| compound | symmetry | system | theory | remark | result |
|---|---|---|---|---|---|
| anatase TiO2 with 1 Mg for Ti and 2 F for O in 16 formula units | - | lowest arrangement found, stress-free, space group C2, the ideal anatase cell's axes a ≤ b | LDA | the same calculation in r2SCAN+rVV10 missed its lab check | soft-mode frequency along a 254 cm-1; soft-mode frequency along b 254 cm-1; soft-mode frequency along c 337 cm-1; soft-mode share of the ionic permittivity along a 0.12; soft-mode share of the ionic permittivity along b 0.12; soft-mode share of the ionic permittivity along c 0.55 |
| a-Al2O3 (7.2 OH/nm²) | - | reaction O-H* + WCl5 → O-WCl4* + HCl at a full inhibitor layer of aniline (bound by aniline + OH* → C6H6N* + H2O; 4.5 per nm²), 1.11 nm² cell, gas at 10 Pa | transition-state theory on rev-vdW-DF2//r2SCAN+rVV10 | not checked against measurements; from a constrained structure, not a true saddle; one patch of a glass that a learned potential made; the slab has a lower form; with estimated vibrations | log10 of the rate constant of the reaction from the adsorbed state in s⁻¹ (400 °C) -10.5 |
| W(110) (clean surface) | - | reaction Hf(MeCp)2Me(OMe) → C14H19HfO* + H* (by C-H scission; Hf(MeCp)2Me(OMe) = methoxo(methyl)bis(methylcyclopentadienyl)hafnium) at a full inhibitor layer of pyridine (bound by pyridine → C5H4N* + ½ H2; 4.7 per nm²), 1.48 nm² cell, gas at 10 Pa | transition-state theory on rev-vdW-DF2//r2SCAN+rVV10 | not checked against measurements; the inhibitors move aside, over an unknown barrier; with estimated vibrations | Arrhenius activation energy of the reaction from the adsorbed state (250 °C) 2.47 eV; log10 of the rate constant of the reaction from the adsorbed state in s⁻¹ (250 °C) -13.1; log10 of the reaction probability per collision (250 °C) -27.2 |
| perovskite phase of KNbO3 | - | (001) film at +2% biaxial strain, space group Amm2 | PBEsol | not checked against measurements | strain energy relative to the stress-free cell 18.0 meV per formula unit; mean in-plane stress (positive if tensile) 2.7 GPa |
| HF-induced Si–H bond breaking in the silicon model cluster SiH(SiH3)2–H in water | - | 3 further explicit waters, etchant at 1 mol/L, associative path | ωB97M-V/SMD//B3LYP-D4 | this method missed its lab check | electronic energy of the reactant complex relative to the separated reactants -18.0 kJ/mol; electronic energy of the first transition state relative to the separated reactants (Si-F forms and 2 H transfers) 41.2 kJ/mol; electronic energy of the intermediate relative to the separated reactants (adduct) 39.2 kJ/mol; electronic energy of the second transition state relative to the separated reactants (Si-H breaks and H transfer) 44.6 kJ/mol; electronic energy of the product complex relative to the separated reactants -59.8 kJ/mol |
| α-Ge | - | substitutional zinc dopant (ZnGe), charge -2 | r²SCAN | - | distance from Zn to Ge (the 4 nearest Ge) 2.38 Å; stretching force constant between Zn and Ge (the 4 nearest Ge) 6.3 eV/Å² |
| amorphous SiOCN with 11% H (modelled as Si40O40N18C10H14) | - | one NO molecule, at one cell's bottleneck, in a ring of 10 Si, 2 C, 2 N and 6 O atoms, centred 2.16 Å from the nearest atom of the undisturbed glass, closest contact N to O 2.30 Å | r2SCAN on r2SCAN+rVV10 geometries | not checked against measurements; the glass is a bond-switching model; the search can miss sites where the gas takes an electron or reacts | barrier to permeation (highest point of the easiest path through the glass, relative to the free gas) 0.66 eV; barrier to diffusion (highest point of the easiest path through the glass, relative to the lowest site) 0.81 eV |
| the gas-phase ion-pair formation e⁻ + AlCl3(AsH3) → AlCl2(AsH3)⁺ + Cl⁻ + e⁻ | - | - | CCSD(T)//ωB97X-D3(BJ) | not checked against measurements | thermochemical threshold energy at 0 K 7.94 eV |
| one added water molecule (whole or as two hydroxyls) in amorphous In-Ga oxide (In:Ga = 3:1) | - | at a site beside a void where it rests at charge 0 as two hydroxyls, with O bonded to In at 2.17 Å, In at 2.21 Å, In at 2.23 Å, and O bonded to Ga at 1.86 Å, Ga at 2.17 Å | HISS | a learned potential made the glass; not checked against measurements, and a related check on crystals missed; one site in one model | energy as two hydroxyls less that as the whole molecule -0.15 eV |
| monoclinic Ga2O3 | - | substitutional bromine on the oxygen site (BrO), on the 4i site with 3 Ga neighbours at a mean 1.91 Å | DD-RSH-CAM | the carriers may be the host's own; a charge may not be stable; this method missed its lab check on levels | emission width at 300 K (electron capture at charge +2) 0.66 eV |
| BN adsorbed on Si-terminated NbSi2(10-12) | - | - | optB88-vdW//rev-vdW-DF2 | the same calculation in rev-vdW-DF2 missed its lab check | formation energy (against BH3(g), NH3(g) and H2(g)) -1.41 eV |
| O-transfer step from adsorbed CO2 to the Co(0001) surface, CO2* → CO* + O* | - | - | optB88-vdW//rev-vdW-DF2 | the same calculation in rev-vdW-DF2 missed its lab check | activation barrier from the adsorbed reactant 0.27 eV; energy of the transition state relative to the gas-phase reactant 0.06 eV |
| hydroxylated monoclinic HfO2(-111), with 2.3 terminal OH and 2.3 bridging OH per nm² | - | surface Hf atom (bonded to 6 O, and to N of the adsorbate; 1.7 Å below the adsorbate-free surface's top heavy atom) beside the adsorbed product of the step O-H* + O-Hf(NEtMe)3* → (O)2Hf(NEtMe)2* + HNEtMe (earlier: Hf(NEtMe)4 binds at O-H and loses NEtMe as HNEtMe), coverage 0.76 per nm² | HSE06 ΔSCF on r2SCAN+rVV10 geometries | its lab check passed, but had no case like this; the product may have lower forms; less sure for a transition metal in a compound | core-level Hf 4f7/2 binding-energy shift (relative to the substrate's own line) 0.05 eV |
| amorphous InGaZnO4 quenched at 3 K/ps | - | O atom (bonded to 2 In and 1 Ga at 1.80 to 2.16 Å), defect-free, quenched sample 7 | HSE06 on r2SCAN geometries | such values missed their lab check; a learned potential made the glass | quadrupole coupling C_Q of ¹⁷O 5.44 MHz |
| diamond cubic Si | No. 227 | substitutional gold dopant neighboring a substitutional boron dopant (AuSi–BSi), charge +1, spin 1/2, about C3v symmetry, nucleus: Si with 4 Si at 2.35 to 2.38 Å, 7.92 Å from the atom with the most spin, mean of 3 alike | HSE06 | sensitive to the k-mesh | net spin on the atom (in its Voronoi cell) 0.009 electrons; net p spin on the atom (in its PAW sphere) 0.003 electrons |
| gas-phase dissociative ionization e⁻ + TeMeBr → TeBr + CH3⁺ + 2 e⁻ | - | - | CCSD(T)//ωB97X-D3(BJ) | not checked against measurements | thermochemical threshold energy at 0 K 11.99 eV |
| RuYSi | No. 62 | r2SCAN structure, axes b < a < c | r2SCAN with spin–orbit coupling | - | product ρλ of resistivity and mean free path (constant mean free path, along a) 31.3 ×10⁻¹⁶ Ω m²; product ρλ of resistivity and mean free path (constant mean free path, along b) 11.8 ×10⁻¹⁶ Ω m²; product ρλ of resistivity and mean free path (constant mean free path, along c) 17.3 ×10⁻¹⁶ Ω m²; product ρλ of resistivity and mean free path (constant mean free path, from the conductivity's mean over directions) 17.2 ×10⁻¹⁶ Ω m² |
| Heusler AlZrCu2 | - | (110) top surface, current in that plane and perpendicular to [1-10], single crystal with fully diffuse surfaces | r2SCAN + a Boltzmann size-effect model | not checked against measurements; its bulk resistivity comes from a calculation that missed its lab check | thin-film resistivity at 295 K (5 nm thick) 24.9 μΩ cm; thin-film resistivity at 295 K (10 nm thick) 21.1 μΩ cm; thin-film resistivity at 295 K (20 nm thick) 19.0 μΩ cm |
| isolated neutral F–Pt atom pair | - | lowest electronic state found, head-on collision, by centre-of-mass energy | scalar-relativistic LDA | not checked against measurements; lacks spin-orbit coupling, which matters here | distance of closest approach (at 1 eV) 1.411 Å; distance of closest approach (at 3 eV) 1.369 Å; distance of closest approach (at 10 eV) 1.272 Å; distance of closest approach (at 30 eV) 1.126 Å; distance of closest approach (at 100 eV) 0.914 Å; distance of closest approach (at 300 eV) 0.708 Å |
| HfZrO4 | Pc | interstitial Ta, an ordered alloy, in the lowest form on its migration path | HSE06 | a rival form or path lies close; not checked against measurements | relaxation volume (charge +2, Fermi level at the valence band top) 18.3 Å³; relaxation volume (charge +2, Fermi level at the conduction band bottom) 21.7 Å³ |
| N$_2$H$_4$* decomposition to 2 NH$_2$* on the (110) surface of molybdenum already carrying 1.7 cyclopentadienyl (Cp) groups per square nanometer | - | 1.75 nm² cell | RPBE//rev-vdW-DF2 | any barrier to entering the layer is left out | energy of the transition state relative to the gas-phase reactant -0.27 eV |
| antipolar orthorhombic (Pbca) HfO2 with Al on 6.25% of the cation sites and compensating vacancies on 1.56% of the O sites | - | clamped to the polar phase's (001) plane at 0% biaxial strain, in its own lowest orientation, one quasi-random Hf30Al2O63 cell | r2SCAN+rVV10 | - | mean Bader charge of Al 2.60 e; mean Bader charge of Hf 2.72 e; mean Bader charge of O -1.38 e |
| AlN (wurtzite), Sb content 4.17% of cation sites | - | stress-free, one quasi-random Al46Sb2N48 cell | HSE06 | the same calculation in r2SCAN+rVV10 missed its lab check | electromechanical coupling kt² 3.5 % |
| clean C54-TiSi2(001) surface | - | tricarbonyl(trimethylenemethane)ruthenium adsorbed on a full inhibitor layer of (dimethylamino)trimethylsilane (bound by SiMe3(NMe2) → SiC3H9* + C2H6N*; 1.3 per nm²), less one molecule per cell,, 1.57 nm² cell, gas at 10 Pa | transition-state theory on optB88-vdW//r2SCAN+rVV10 | not checked against measurements; the adsorbed molecule has taken so much charge that it has all but reacted; the slab has a lower form; with estimated vibrations | log10 of the equilibrium fractional coverage by the intact molecule, ignoring reactions (250 °C) 0.0 |
| BH3* + Cl* → BH2* + HCl* on Rh(111) predosed to 6.0 Cl per nm² | - | 1.01 nm² cell | rev-vdW-DF2 | this method missed its lab check on clean surfaces' barriers; the barrier may be too high, as the path starts above the reactants' lowest state; the layer rearranges into a higher form than its reference, and a lower one may exist; only an estimate, as no saddle converged | activation barrier from the separately adsorbed reactants 1.13 eV; reverse activation barrier from the separately adsorbed products 0.82 eV |
| gas-phase dissociation AsMe2(iPr)⁺ → AsMe(iPr) + CH3⁺ | - | - | ωB97M-V//ωB97X-D3(BJ) | not checked against measurements | dissociation energy at 0 K 4.75 eV |
| hydroxylated wurtzite ZnO(0001), with 5.6 bridging OH per nm² | - | surface Zn atom (bonded to 3 O, and to O of the adsorbate; 1.3 Å below the adsorbate-free surface's top heavy atom) beside intact adsorbed EtOH, coverage 0.92 per nm² | r2SCAN+rVV10 | the slab has an unscreened polarization field; at best metastable, as a reacted form is lower; a bond of the surface opens | shortest bond length Zn-O 1.95 Å; longest bond length Zn-O 1.99 Å; bond length Zn-O (to the adsorbate) 2.05 Å |
| Al–N bond cleavage in Al(OH)2(H2O)-NHAl(OH)2(H2O) (a cluster model of AlN) by HF2⁻ in aqueous solution | - | 3 further explicit waters, etchant at 1 mol/L, a path on which the metal first binds the new group | ωB97M-V/SMD//B3LYP-D4 | this method missed its lab check; the metal has fewer neighbors than in many solids, so may react far more easily than its film; the metal may hold too few waters; ωB97M-V's barriers on metals are below measured ones; forms with a further bridge, which can be much lower, were left out | Gibbs energy barrier at 25 °C (largest rise from the reactants or any minimum reached first) 42.8 kJ/mol; log10 of the Eyring rate per bond in s⁻¹ (25 °C, 1 mol/L of etchant) 5.3 |
| amorphous Al2O3 on amorphous InGaZn4O7 | - | Zn atom (bonded to 3 O at 1.84 to 1.95 Å; 1.8 Å from the defect's centre; 1.6 Å into the amorphous InGaZn4O7 from the interface) at an O vacancy with added 2 H (charge +4; 0.1 Å into the amorphous InGaZn4O7 from the interface) in a stack | r2SCAN ΔSCF on HSE06 geometries | atoms' shifts narrowly missed their lab check; one small model of the interface; includes a wider rearrangement of the stack; the passivant doesn't stay bonded at the defect | core-level Zn 2p binding-energy shift (relative to the mean line inside the amorphous InGaZn4O7 without the defect) 2.11 eV |
| gas-phase EI fragmentation PbF4 + e⁻ → [PbF3]⁺ + F + 2e⁻ | - | - | CCSD(T)//ωB97X-D3(BJ) | not checked against measurements | thermochemical threshold energy at 0 K 13.95 eV |
| V_O near the SiO2/4H-SiC interface, polar (0001) and (000-1) faces | - | 1.7 Å into the amorphous SiO2 from interface 2, the C face, (000-1), of 4H-SiC against SiO2, at a site bonded to 2 Si | HSE06 | one site in one model | net spin moment (charge state -2) 0.00 μB; shortest distance across the vacancy, Si-Si (charge state -2) 3.74 Å |
| gaseous TiCl3(OSiH3) | - | name: trichloro(siloxo)titanium | B2GP-PLYP-D3(BJ)//ωB97X-D3(BJ) | not checked against measurements | vertical ionization energy 11.26 eV; vertical electron affinity 1.54 eV; adiabatic electron affinity 2.25 eV; anion vertical detachment energy 2.85 eV |